With rev-vdW-DF2, we obtain for the reaction Si3H8* → SiH3SiHSiH3* + H* on Si-terminated tetragonal MoSi2(112) precovered with 3.6 (Cp) per nm² (1.65 nm² cell) (remark: not checked against measurements; the layer rearranges into a higher form than its reference, and a lower one may exist; the search may have missed a lower arrangement of the layer) a reaction energy at infinite separation of the adsorbed species of 0.30 eV.
With RPBE//rev-vdW-DF2, we obtain for the reaction Me-amd* → CH3NC(CH3)NCH2* + H* on Al-terminated NiAl(100) (Me-amd: N,N'-dimethylacetamidinate) (remark: not checked against measurements) a reaction energy at infinite separation of the adsorbed species of -0.39 eV.
With rev-vdW-DF2, we obtain for the decomposition of chemisorbed or physisorbed SiI₃CH₂CHCH₂ to surface-bound SiI₂CH₂CHCH₂ and I on Co/Si-terminated CoSi₂(110) (remark: not checked against measurements) a reaction energy at infinite separation of the adsorbed species of -1.60 eV.
Calculations on the reaction Cu(hfac)(cod)* → Cu(cyclo[CH2CH2CHCHCH2CHCHCH])(hfac)* + H* on Al/Cu-terminated θ-CuAl2(101) (cod: 1,5-cyclooctadiene, hfac: hexafluoroacetylacetonate) with optB88-vdW//rev-vdW-DF2 (remark: this method puts whole depositions too far uphill; a bond is so stretched that an adsorbate may be little more than its pieces) yield a reaction energy at infinite separation of the adsorbed species of 0.12 eV.
With r2SCAN+rVV10, we obtain for the etch step (*N)SiF3 + HF(g) → *NH + SiF4(g) (HF breaking the last Si-N back bond, with a neighbouring group of the surface as the proton's relay; once the site has reacted with 2 HF) on amorphous Si3N4 with 4.3 NH2 and 4.3 NH per nm² (at the Si that starts bonded to F at 1.57, F at 1.58, F at 1.59 and N at 1.68 Å, whose 1.68 Å bond breaks, 1.16 nm² cell) (remark: not checked against measurements; its edge-sharing tetrahedra may be unusually reactive; one patch of a glass that a learned potential made; one site of one small amorphous model; the reference surface relaxed to a lower form; the surface is metastable, as it has a lower form) a net energy change from isolated reactants to isolated products of -0.69 eV, a reaction energy from separated reactants to adsorbed products of -1.10 eV and a desorption energy of the gas-phase product of 0.41 eV.
With rev-vdW-DF2, we obtain for the reaction hfac* + HI* → Hhfac* + I* on Cu(111) (Hhfac: hexafluoroacetylacetone (enol), hfac: hexafluoroacetylacetonate) (remark: not checked against measurements) a reaction energy at infinite separation of the adsorbed species of -1.49 eV.
Calculations on SiH₂Cl₂* → SiHCl₂* + H* on Ni/Si-terminated NiSi(111) with 0.6 iPr-dad per nm² (1.54 nm² cell, iPr-dad: 1,4-diisopropyl-1,4-diazabutadiene) with RPBE//rev-vdW-DF2 (remark: not checked against measurements) yield a reaction energy at infinite separation of the adsorbed species of -1.12 eV.
Calculations on the reaction O-H* + SiH2Me2 → O-SiHMe2* + H2 (first ligand exchange) on (-111) surface of monoclinic HfO₂, hydroxylated with 2.3 terminal and 2.3 bridging OH per nm² (1.31 nm² cell) with RPBE//r2SCAN+rVV10 (remark: not checked against measurements; other bonds change too) yield a net energy change from isolated reactants to isolated products of 0.31 eV, a reaction energy from isolated reactants to adsorbed products (before desorption) of 0.54 eV and a desorption energy E_des of the gaseous product of -0.23 eV.
With r2SCAN+rVV10//rev-vdW-DF2, we obtain for the O-transfer step from adsorbed CHCCHCCHO to the Rh(100) surface, CHCCHCCHO* → CHCCHCCH* + O* (remark: not checked against measurements) a reaction energy at infinite separation of the adsorbed species of 0.18 eV.
Calculations on the reaction Si-O + H2 → Si-H + H-O of one molecule with one Si-O bond in ordinary-density a-SiO₂ constructed with a bond-switching algorithm (mean over 3 typical bonds) with rev-vdW-DF2 on r2SCAN+rVV10 geometries (remark: the same calculation in r2SCAN+rVV10 missed its lab check on reaction energies; the glass is a bond-switching model) yield an E(product) − E(empty glass) − E(free molecule) of 1.56 eV.
Calculations on the etch step (*Br)(*OH)GaBr2 → the surface without it + GaBr3(g) (GaBr3 leaving; once the site has reacted with 3 HBr) on amorphous InGaZnO₄ with no adsorbates or capping groups (at the Ga that starts bonded to O at 1.93, Br at 2.28, Br at 2.28 and Br at 2.39 Å, whose 1.93 Å bond breaks, 1.16 nm² cell) with HSE06-D3(BJ)//r2SCAN+rVV10 (remark: not checked against measurements; one patch of a glass that a learned potential made) yield a reaction energy to separated products of 2.44 eV and a desorption energy of the gas-phase product of 2.43 eV.
With rev-vdW-DF2, we obtain for *CH₃CH + *O → *CH₃C + *OH on Pt(111) (remark: not checked against measurements) a reaction energy at infinite separation of the adsorbed species of -0.79 eV.
Calculations on the H-transfer step from adsorbed CCHCHCHCC to the Ir(100) surface, CCHCHCHCC* → CCCHCHCC* + H* with rev-vdW-DF2 (remark: not checked against measurements) yield a reaction energy at infinite separation of the adsorbed species of -0.34 eV.
Calculations on AlH(CH₂CHCH₂)* → Al(CH₂CHCH₂)* + H* on the Al-terminated Ni₂Al₃(10-11) surface with optB88-vdW//rev-vdW-DF2 (remark: this method puts whole depositions too far uphill) yield a reaction energy at infinite separation of the adsorbed species of 0.11 eV.
With HSE06-D3(BJ)//r2SCAN+rVV10, we obtain for the reaction NH2* → NH* + H* (decomposition of an adsorbed fragment; the group's H moves to a surface Ge atom that is two bonds from its site, and its N atom bonds to a surface Ge atom that is bonded to its site) at neighbouring atoms of two dimers in one row (Ge-NH2 and Ge-H) on otherwise bare Ge(001)-(2×1) (2.56 nm² cell) (remark: not checked against measurements) an energy of reaction to the product, lowest-energy site found of 0.36 eV.
With r2SCAN+rVV10, we obtain for the reaction Si-O + H2 → Si-H + H-O of one molecule with one Si-O bond in borosilicate glass with an atomic ratio B:Si = 4:15 (modeled as Si₃₀B₈O₇₂) (at one 1.63 Å bond picked as typical, with the attacked Si bonded to 4 O, and the leaving O to 2 Si at an angle of 126° to the bond) (remark: this method missed its lab check on reaction energies; the glass is a bond-switching model) an E(product) − E(empty glass) − E(free molecule) of 1.50 eV.